DFT results

a free-standing (110) film of 4 cation layers cut from rutile (P42/mnm) TiO2, 2×1 cell, with 4 HF taken up on each face per 38 Å² cell by PBEsol on r²SCAN+rVV10 geometries (remark: not checked against measurements) => γ_surf (mean of both faces, relative to the crystal and free HF at 0 K) -1.02 J/m^2, energy of adsorption on the initially bare film, per HF (negative when energetically favoured) -0.923 eV
free-standing ZrO2 slab (parent phase: monoclinic P21/c, orientation: (-101), cation layers: 8), NH groups replacing surface oxygen one for one, 3 per 35 Å² on each face by HSE06 on r²SCAN+rVV10 geometries (remark: not checked against measurements) => γ_surf (mean of both faces, relative to the crystal and free NH3 and H2O at 0 K) 2.63 J/m^2, total energy referenced to the monoclinic (P21/c) bulk crystal and isolated NH3 and H2O at T = 0 K 725.0 meV per cation, total-energy change per substitution of NH for O on the bare film, with uptake of NH3 and release of H2O (negative when energetically favoured) 0.927 eV
RhAl (111) surface in Pm-3m, outer planes as cut: Rh/Al/Rh/Al at depths of 0.0/0.9/1.7/2.6 Å by rev-vdW-DF2 (remark: not checked against measurements) => γ_surf (at mid-range chemical potentials) 2.64 J/m^2, γ_surf (Al-poor limit) 2.16 J/m^2, γ_surf (Al-rich limit) 3.12 J/m^2
3-cation-layer rutile (P42/mnm) SnO2(001) slab in vacuum, bare surfaces by r²SCAN+rVV10 (remark: not checked against measurements) => γ_surf (mean of both faces) 2.49 J/m^2, ΔE vs. bulk rutile (P42/mnm) 2338.4 meV per cation, absolute vacuum-level difference between the two surfaces 0.00 eV
a free-standing (010) film of 6 cation layers cut from polar orthorhombic (Pca21) Hf0.5Zr0.5O2, polar axis c, Hf and Zr in alternate planes, with 1 HCl taken up on each face per 27 Å² cell by HSE06 on r²SCAN+rVV10 geometries (remark: not checked against measurements) => γ_surf (mean of both faces, relative to the crystal and free HCl at 0 K) 0.69 J/m^2, relative energy ΔE taking the bulk m-phase (P21/c) and isolated HCl at 0 K as zero 257.4 meV per cation, parent bulk phase energy with the monoclinic (P21/c) bulk set to zero 66.5 meV per cation, energy of adsorption on the initially bare film, per HCl (negative when energetically favoured) -1.886 eV
free-standing rock-salt (Fm-3m) MgO(110) slab with 10 cation layers, 2×2 cell, with 1 × (O replaced by 2 F) on each face per 50 Å² cell by PBEsol on r²SCAN+rVV10 geometries (remark: not checked against measurements) => γ_surf (mean of both faces, relative to the crystal and free HF and H2O at 0 K) 1.28 J/m^2, energy relative to the bulk rock salt (Fm-3m) phase and free HF and H2O at 0 K 198.2 meV per cation, reaction energy ΔEr of the pristine film with HF, releasing H2O, per O replaced by 2 F (negative if favourable) -3.354 eV, absolute vacuum-level difference between the two surfaces 0.00 eV
free-standing HfO2 slab (parent phase: monoclinic P21/c, orientation: (111), cation layers: 2), 4 O per face in a 49 Å² surface unit cell, each replaced with 2 F by one-shot HSE06 on r²SCAN+rVV10 orbitals and geometries (remark: not checked against measurements; it may have no barrier to the lower form; only metastable) => γ_surf (mean of both faces, relative to the crystal and free HF and H2O at 0 K) -0.63 J/m^2, total energy referenced to the monoclinic (P21/c) bulk crystal and isolated HF and H2O at T = 0 K -476.0 meV per cation, reaction energy ΔEr of the pristine film with HF, releasing H2O, per O replaced by 2 F (negative if favourable) -1.480 eV, change in ionization potential relative to the bare film (from the bulk VBM, averaged over both surfaces) 2.80 eV
unsupported monoclinic θ-Al2O3(001) film (C2/m, 6 cation layers), Miller indices referred to a 11.8 × 2.9 × 5.6 Å cell, 2×1 surface cell, 2 NH3 adsorbed per 34 Å² cell on each surface by one-shot HSE06 on r²SCAN+rVV10 orbitals and geometries (remark: not checked against measurements) => γ_surf (mean of both faces, relative to the crystal and free NH3 at 0 K) 0.54 J/m^2, total energy referenced to the bulk alpha phase (corundum structure, R-3c) and isolated NH3 molecules (T = 0 K) 140.7 meV per cation, energy of the crystal that it was cut from relative to the bulk α (corundum, R-3c) phase 45.1 meV per cation, energy of adsorption on the initially bare film, per NH3 (negative when energetically favoured) -1.934 eV
Pt2Si in I4/mmm, (301) surface, outer planes as cut: Pt/Si/Pt/Pt at depths of 0.0/0.3/0.6/1.3 Å, axes: 4.0 × 4.0 × 6.0 Å by RPBE//rev-vdW-DF2 (remark: not checked against measurements) => γ_surf 1.24 J/m^2
a free-standing (001) film of 4 cation layers cut from α-PbO2-type (Pbcn) GeO2, indexed on a 4.3 × 5.3 × 4.8 Å cell, bare by PBEsol on r²SCAN+rVV10 geometries (remark: not checked against measurements; it may have no barrier to the lower form; only metastable) => γ_surf (mean of both faces) 1.55 J/m^2, ΔE vs. bulk rutile (P42/mnm) 652.1 meV per cation, absolute vacuum-level difference between the two surfaces 0.00 eV
unsupported (110) thin film of fluorite-structured CeO2 (Fm-3m) with 7 cation layers, bare surfaces by LDA on r²SCAN+rVV10 geometries (remark: not checked against measurements) => γ_surf (mean of both faces) 1.35 J/m^2, energy relative to the bulk cubic (fluorite, Fm-3m) phase 500.3 meV per cation, absolute vacuum-level difference between the two surfaces 0.00 eV
unsupported w-ZnO(11-20) film (P6_3mc, 10 cation layers), 29 Å² surface cell, 2 H2O added to each of the top and bottom faces by r²SCAN on r²SCAN+rVV10 geometries (remark: the same calculation in r2SCAN+rVV10 missed its lab check) => γ_surf (mean of both faces, relative to the crystal and free H2O at 0 K) -0.23 J/m^2, energy of adsorption on the initially bare film, per H2O (negative when energetically favoured) -1.266 eV
RuAl (201) surface in Pm-3m, unreconstructed, vicinal to Al-ended (100), second lowest-energy edge termination in PBEsol at midway chemical potentials, whose least coordinated atom is Al with 8 neighbours, with 0.5 fewer Al atoms per period than the crystal and its terraces would have by PBEsol (remark: not checked against measurements) => γ_surf (chemical potentials midway between the pure elements' limits) 2.18 J/m^2
β-Ga2O3 film (C2/m phase, (100) orientation, free-standing, 6 cation layers), Miller indices referred to a 12.2 × 3.0 × 5.8 Å cell, 2×1 surface cell, 2 HCl adsorbed per 35 Å² cell on each surface by LDA on r²SCAN+rVV10 geometries (remark: not checked against measurements) => γ_surf (mean of both faces, relative to the crystal and free HCl at 0 K) -0.26 J/m^2, energy relative to the bulk β (C2/m) phase and free HCl at 0 K -47.2 meV per cation, energy of adsorption on the initially bare film, per HCl (negative when energetically favoured) -1.137 eV
RhSi (110) surface in Pnma, outer planes as cut: Si/Rh2/Si/Si at depths of 0.0/0.5/1.0/1.4 Å, axes: 5.6 × 3.1 × 6.4 Å by rev-vdW-DF2 (remark: not checked against measurements) => γ_surf 2.20 J/m^2
Ru (2-1-10) surface in P63/mmc, vicinal surface without reconstruction, (10-10) terraces ending in two closely spaced planes, edge termination ranked second in stability by PBEsol, whose most undercoordinated atom is 5-coordinate Ru by RPBE on rescaled PBEsol geometries (remark: not checked against measurements) => γ_surf 3.15 J/m^2
HfSi (100) surface in Pnma, outer planes as cut: Hf/Hf/Si/Si at depths of 0.0/1.0/1.9/2.5 Å, axes: 6.9 × 3.8 × 5.2 Å by r²SCAN+rVV10//rev-vdW-DF2 (remark: not checked against measurements) => γ_surf (at mid-range chemical potentials) 3.52 J/m^2
Rh2Si (102) surface in Pnma, outer planes as cut: Rh/Rh/Rh/Rh at depths of 0.0/0.1/0.3/0.7 Å, axes: 5.5 × 3.9 × 7.4 Å by r²SCAN+rVV10//rev-vdW-DF2 (remark: not checked against measurements) => γ_surf (at mid-range chemical potentials) 2.83 J/m^2
free-standing (110) film of 10 cation layers cut from zinc blende (F-43m) GaN, pristine surface, indexed using lattice parameters 4.5, 4.5 and 4.5 Å by PBEsol on r²SCAN+rVV10 geometries (remark: not checked against measurements) => γ_surf (mean of both faces) 1.94 J/m^2, ΔE vs. bulk WZ (P63mc) 358.3 meV per cation, energy of the crystal that it was cut from relative to the bulk wurtzite (P63mc) phase 11.9 meV per cation, absolute vacuum-level difference between the two surfaces 0.00 eV
CoSi2 (210) surface in Fm-3m, outer planes as cut: Si2/Co/Si2/Co at depths of 0.0/0.6/1.2/1.8 Å by RPBE//rev-vdW-DF2 (remark: not checked against measurements) => γ_surf (at mid-range chemical potentials) 1.59 J/m^2
Mo5Si3 (110) surface in I4/mcm, outer planes as cut: Mo2/Mo2Si2/Mo2/Si at depths of 0.0/1.4/2.7/3.6 Å, axes: 9.7 × 9.7 × 4.9 Å by RPBE//rev-vdW-DF2 (remark: not checked against measurements) => γ_surf (at mid-range chemical potentials) 2.81 J/m^2
TiSi2 (131) surface in Fddd, outer planes as cut: TiSi2/TiSi2/TiSi2/TiSi2 at depths of 0.0/0.6/2.3/2.9 Å, axes: 4.8 × 8.3 × 8.5 Å by RPBE//rev-vdW-DF2 (remark: not checked against measurements) => γ_surf 1.59 J/m^2
a free-standing (0001) film of 4 cation layers cut from hexagonal (P-3m1) La2O3, indexed on a 3.9 × 3.9 × 6.1 Å cell, at +2% biaxial strain, bare by one-shot HSE06 on r²SCAN+rVV10 orbitals and geometries (remark: not checked against measurements) => γ_surf (mean of both faces, relative to the equally strained crystal) 0.82 J/m^2, energy relative to the bulk hexagonal (P-3m1) phase without strain 386.4 meV per cation, energy of the equally strained crystal that it was cut from relative to the bulk hexagonal (P-3m1) phase without strain 30.6 meV per cation
VSi2 (11-21) surface in P6222, outer planes as cut: VSi2/Si/VSi/VSi2 at depths of 0.0/1.4/1.5/1.8 Å by r²SCAN+rVV10//rev-vdW-DF2 (remark: not checked against measurements) => γ_surf 2.89 J/m^2
NbSi2 (10-10) surface in P6422, outer planes as cut: Si/Nb2/Si/Si2 at depths of 0.0/0.8/1.5/2.2 Å by optB88-vdW//rev-vdW-DF2 (remark: not checked against measurements) => γ_surf (at mid-range chemical potentials) 2.51 J/m^2